{"compound": "ScGaSi2O7", "space_group": "C2, No. 5", "method": "DFT (PBEsol)", "ΔH_f [eV atom⁻¹]": -2.84}
{"compound": "HfVNbS6", "space_group": "P3m1, No. 156", "method": "PBE+D3(BJ)", "ΔH_f [eV atom⁻¹]": -1.21}
{"compound": "Sc3Al", "space_group": "P63/mmc", "method": "PET-OMAD-S (machine-learned potential)", "ΔH_f [eV atom⁻¹]": -0.28}
{"compound": "Ta2VN3", "space_group": "P-6, No. 174", "method": "PW91", "ΔH_f [eV atom⁻¹]": -1.11}
{"compound": "Y2Sc3N5", "space_group": "C2/m", "method": "WC", "remark": "doubtful: it includes the strain energy of another functional's geometry", "ΔH_f [eV atom⁻¹]": -1.95}
{"compound": "ordered Ge1.25Si0.75C", "space_group": "Pm, No. 6", "method": "DFT-LDA", "remark": "doubtful: it includes the strain energy of another functional's geometry", "ΔH_f [eV atom⁻¹]": 0.48}
{"compound": "Hf4CdAlC2", "space_group": "P-6m2", "method": "r2SCAN meta-GGA", "remark": "doubtful: it includes the strain energy of another functional's geometry", "ΔH_f [eV atom⁻¹]": -0.75}
{"compound": "W3ReS5Se3", "space_group": "P3m1, No. 156", "method": "r2SCAN+D3(BJ)-ATM", "ΔH_f [eV atom⁻¹]": -0.70}